| crystal | system | method | remark | result |
|---|---|---|---|---|
| In-Ga-Zn oxide (amorphous, 3:1:2 metal atomic ratio) | Ga atom (bonded to 4 O; 3.89 Å from the defect) (the higher in coupling of 2 such) at an O vacancy holding two H (charge 0; as two H on metals; the missing O was bonded to 4 In; nearest metals In at 1.9 Å, In at 2.2 Å, In at 2.4 Å, In at 2.4 Å and Ga at 3.4 Å) | HSE06 on r²SCAN geometries | such values missed their lab check; a learned potential made the glass | ⁷¹Ga quadrupolar coupling constant C_Q 21.9 MHz |
| AlMe2Cl adsorbed on a free monolayer of h-BN | associative (non-dissociative) adsorption at 0.74 nm⁻² | rev-vdW-DF2//r²SCAN+rVV10 | not checked against measurements | adsorption energy relative to ½ [AlMe2Cl]2 0.12 eV |
| amorphous-phase InGaZnO$_4$ | O atom (bonded to 1 In, 1 Ga and 1 Zn; 3.18 Å from the defect) at an O vacancy holding one H (charge -1; as H on metal; the missing O was bonded to 2 In, 1 Ga and 1 Zn; nearest metals In at 1.6 Å, In at 2.0 Å, Zn at 2.2 Å, Ga at 3.3 Å and Ga at 3.4 Å) | LAK on r²SCAN geometries | such values missed their lab check; a learned potential made the glass; metals trap two of the electrons, and in HSE06 such forms are almost never as stable as charge +1 | NQCC C_Q for ¹⁷O 5.39 MHz |
| CH$_2$CHCH$_2$(ads) on NiSi$_2$(111) with Si termination | - | rev-vdW-DF2 | this method missed its lab check | reaction energy of formation from gaseous CH$_4$ and gaseous H$_2$ 2.20 eV |
| CrCl⁺ → Cr⁺ + Cl in the gas phase | - | ωB97M-V//ωB97X-D3(BJ) | not checked against measurements | 0 K dissociation energy 2.49 eV |
| reaction PtCl2(CO)2(g) + Si2H6(g) → Pt(SiH3)Cl(CO)2(g) + SiH3Cl(g) | - | ωB97X-D3(BJ) | - | entropy of the singlet transition state for step 1 of 2 relative to the separated reactants at 298 K and 1 bar -169.7 J/(mol K); ZPE correction to the TS enthalpy relative to the isolated reactants (singlet surface, step 1 of 2) 6.1 kJ/mol |
| amorphous In-Ga-O with In:Ga = 1:5 | Ga atom (neighbours O at 1.88, 1.89, 1.90, 1.95 and 2.01 Å; nearest metal Ga at 2.83 Å; 4.64 Å from the defect) at interstitial H (charge 0; as a hydroxyl; nearest metals Ga at 2.1 Å, Ga at 2.4 Å, In at 2.7 Å, Ga at 2.7 Å and Ga at 3.3 Å) | LAK on r²SCAN geometries | not checked against measurements; a learned potential made the glass; the isotropic part lacks core polarization; this form is never the stable one in HSE06 | Ga-69 isotropic HFCC 97.0 MHz; ⁶⁹Ga hyperfine tensor principal component with the smallest absolute value 93.0 MHz; ⁶⁹Ga HFC tensor principal value of intermediate magnitude 94.0 MHz; ⁶⁹Ga hyperfine tensor eigenvalue of greatest magnitude 104 MHz |
| Zn and Si co-doped wurtzite Al$_{0.75}$Sc$_{0.25}$N (4.17% and 4.17% of cation sites, respectively) | zero stress, single Al$_{32}$Sc$_{12}$Si$_2$Zn$_2$N$_{48}$ SQS, monodomain state | r²SCAN+rVV10 | this method missed its lab check | piezoelectric charge constant d33 14.3 pm/V; piezoelectric charge constant d31 -5.3 pm/V; piezoelectric charge constant d15 -2.8 pm/V; substrate-clamped piezoelectric response d33,f along c 8.78 pm/V |
| an isolated pair of neutral Si and Ir atoms | lowest electronic state found, relative to the separate atoms | scalar-relativistic ωB97M-V | not checked against measurements; lacks spin-orbit coupling, which matters here | interaction energy at a separation of 1.5 Å 6.367 eV; interaction energy at a separation of 1.6 Å 1.641 eV; interaction energy at a separation of 1.8 Å -3.182 eV; interaction energy at a separation of 2 Å -4.685 eV |
| SiOCH, modeled as methylated amorphous SiO$_2$ with 2.8 Si-CH$_3$ and 1.4 OH per nm² | reaction O-[C3H9Si]* + Si2Cl6 → O-Si(SiCl3)Cl2* + [C3H9Si]Cl at a full inhibitor layer of (dimethylamino)trimethylsilane (bound by SiMe3(NMe2) + H* → SiC3H9* + C2H7N; 0.7 per nm²), at a gas pressure of 10 Pa, in a 1.45 nm² simulation cell | transition-state theory on HSE06-D3(BJ)//r²SCAN+rVV10 | not checked against measurements; an unconfirmed saddle; one patch of a glass that a learned potential made; the slab may have a lower form; with estimated vibrations | log10(k/s⁻¹) from the adsorbed state at 400 °C -7.2 |
| In-Ga-Zn oxide (amorphous, 3:2:1 metal atomic ratio) | In atom (neighbours O at 2.11, 2.12, 2.13 and 2.23 Å; nearest metal Ga at 3.09 Å; 1.96 Å from the defect) with the most spin in its sphere at an O vacancy (charge +1; the missing O was bonded to 1 In, 2 Ga and 1 Zn; nearest metals In at 2.0 Å, Ga at 2.0 Å, Zn at 2.5 Å, Ga at 2.5 Å and Ga at 3.5 Å) | r²SCAN | a learned potential made the glass; this form is never the stable one in HSE06 | atomic s spin population ρ$_s$ in the PAW sphere 0.056 electrons; α minus β p-electron population in the atom's PAW sphere 0.072 electrons; d-orbital spin population in the atom's PAW sphere 0.011 electrons |
| the gas-phase reaction Ta(NEtMe)5 + H2S → Ta(NEtMe)4(SH) + HNEtMe | - | r²SCAN-D4//PBE0-D3(BJ) | not checked against measurements | ΔH_298K for the reaction -40.4 kJ/mol |
| one Cr adatom on free-standing 1L 1H-MoS$_2$ with one substitutional Re (Re_Mo) | - | RPBE on r²SCAN+rVV10 geometries | the same calculation in r2SCAN+rVV10 missed its lab check; the top is a crossing of two electronic states | saddle-point energy for permeation relative to the free atom 0.63 eV; energy of the penetration transition state referenced to the adatom on the pristine sheet 1.46 eV |
| bixbyite diindium trioxide | defect pair of an indium vacancy defect and oxygen-site fluorine, charge -2, on the In site with 6 O at 2.18 Å, atom: F with 3 In at 2.15 to 2.35 Å and 2 O at 2.71 Å, part of the defect | r²SCAN ΔSCF | such values missed their lab check, which had only other elements | F 1s core-level binding energy shift relative to substitutional F on the O site in charge state +1 -1.55 eV; initial-state contribution to the F 1s core-level shift relative to substitutional F on the O site in charge state +1 -1.67 eV; final-state component of the F 1s CLS (vs. F_O with q = +1) 0.12 eV |
| CH$_3$C(CH)CH$_2$ adsorbed on the Al/Rh termination of RhAl(110) | - | optB88-vdW//rev-vdW-DF2 | the same calculation in rev-vdW-DF2 missed its lab check | reaction energy of formation from gaseous CH$_4$ and gaseous H$_2$ 3.63 eV |
| gaseous IrF3Cl | name: chlorotrifluoroiridium | ωB97M-V//ωB97X-D3(BJ) | - | anion relaxation energy (E$_{relaxed}$ − E$_{neutral}$ geometry) -0.24 eV |
| tin at a Σ3 (110) twist grain boundary in body-centered cubic molybdenum | replacing Mo, 2.37 solute atoms per nm² | r²SCAN + Landauer transport | this method missed its lab check on pure metals' clean boundaries; may not be converged | ΔRA relative to the clean boundary 0.263 fΩ m²; RA 1.02 fΩ m²; mean electron reflectivity 54.2 %; Landauer–Büttiker conductance per unit area 0.5297 ×10¹⁵ S/m² |
| amorphous HfO$_2$ with an initial OH density of 6.7 × 10¹⁴ cm⁻², after adsorbing 5.0 × 10¹⁴ HCl cm⁻² | surface area of 1.20 nm² per cell | HSE06//r²SCAN+rVV10 | a rebuilt layer, which a real surface needn't reach; one patch of a glass that a learned potential made | ΔV$_{vac}$ relative to the unmodified surface, referenced to the bulk-like potential in the slab interior 1.45 eV |
| elementary step CC(O)O* + * → CO$_2$* + C* on Ir(111) | - | r²SCAN+rVV10//rev-vdW-DF2 | the same calculation in rev-vdW-DF2 missed its lab check | barrier height from the adsorbed reactant to the transition state 0.52 eV |
| CH$_2$NH adsorbed on the Ni/Si termination of NiSi(111) | - | rev-vdW-DF2 | this method missed its lab check on binding energies | harmonic Gibbs free energy of adsorption at 10 Pa and 200 °C -1.05 eV; harmonic Gibbs free energy of adsorption at 10 Pa and 300 °C -0.77 eV; harmonic Gibbs free energy of adsorption at 10 Pa and 400 °C -0.49 eV |
| 4H-carborundum | defect pair of a silicon vacancy defect and a carbon-on-silicon antisite, 4H polytype, charge -3, spin 1/2, on the hexagonal site of Si and the quasi-cubic site of Si, about Cs symmetry, nucleus: C with 3 Si at 1.77 to 1.78 Å, 3.42 Å from the atom with the most spin, mean of 2 alike | r²SCAN on HSE06 geometries | - | net spin within the atom's Voronoi cell 0.035 electrons |
| hydroxyl-covered wurtzite-type ZnO(0001) bearing 5.6 bridge-bonded OH groups per square nanometer | surface O atom (bonded to H and 2 Zn; donating an H bond to O; 0.2 Å above the adsorbate-free surface's top heavy atom) beside reacted EtOH (split into C2H5O (on Zn) and H (on O)), 0.92 nm⁻² coverage | HSE06 ΔSCF on r²SCAN+rVV10 geometries | the slab has an unscreened polarization field; the slab's own field lowers the top's lines by roughly 0.2 eV against the substrate's; other products may be lower | O 1s BE (vs. E$_{vac}$ of the adsorbate-free surface, one-point calibration to experiment) 533.38 eV; ΔE$_B$(O 1s) relative to the substrate line 0.27 eV |
| HF* on bixbyite Y$_2$O$_3$(111) fluorinated to 9.3 F per nm² | associative (non-dissociative) adsorption at 0.52 nm⁻² | rev-vdW-DF2//r²SCAN+rVV10 | not checked against measurements; one of several forms of this termination; at best metastable, as a reacted form is lower in r2SCAN+rVV10 | adsorbate binding energy E$_b$ (more negative = stronger binding) -0.76 eV |
| gaseous BF(NH2)2 | name: diaminofluoroborane | ωB97M-V//ωB97X-D3(BJ) | - | VIE 9.78 eV |